DFT results

Formula & Space group & Theory & Elastic Debye temperature θD [K] \\
\hline
PtPdTl & C2/m & DFT (PBEsol) & 209.2 \\
Li2BaHfO4 & I-42m & DFT (PBEsol) & 308.2 \\
delafossite PtCoO2 & - & DFT (PBEsol) & 466.0 \\
NiAgCu2 & P4mm & DFT (PBEsol) & 314.3 \\
MgRhCu2 & P4/mmm & DFT (PBEsol) & 377.7 \\
MgHgZn2S4 & I-42m & DFT (PBEsol) & 271.6 \\
K2LaBiS4 & P2/m & DFT (PBEsol) & 261.0 \\
Sr2YSbO6 & C2/m & DFT (PBEsol) & 471.0 \\